Formula & Space group & Theory & Result \\
\hline
CaCu₃Ga₂ & #191 & r2SCAN & interband ε2 at 0.5 eV 75; interband ε2 at 0.75 eV 51; interband ε2 at 1 eV 39; interband ε2 at 1.25 eV 18; interband ε2 at 1.5 eV 12; interband ε2 at 2 eV 13 \\
RaSrCrAmO₆ & #15 & HSE06 & calculated bandgap 1.92 eV \\
Sr4Ru6O18Cl & I23 & r2SCAN & average volume per atom 13.7 Å³/atom \\
Hf₂V₃Fe & #194 & r2SCAN & magnitude of the V quadrupole coupling constant 1.60 MHz; maximum vanadium nuclear quadrupole resonance (NQR) frequency 0.340 MHz; electric field gradient (EFG) Vzz at iron nuclei 0.47 ×10²¹ V/m²; η of the EFG at Fe 0.55 \\
LiTl2CeBr6 & P21/c & r2SCAN+U & width of the fully spin-polarized energy window below the VBM 0.95 eV; opposite-spin conduction band edge above the CBM 0.85 eV \\
Zn4InGa & F-43m & r2SCAN & real part of the dielectric function at 633 nm -49; imaginary part of the dielectric function at 633 nm 15 \\
La3Cu2Au4 & C2/m & r2SCAN & L* (CIELAB colour) 77; CIELAB a* 14; b* 9; chroma C* 17 \\
Ta6MoPt & I4/mmm & r2SCAN & real part of the dielectric function at 633 nm -2.7; imaginary part of the dielectric function at 633 nm 27 \\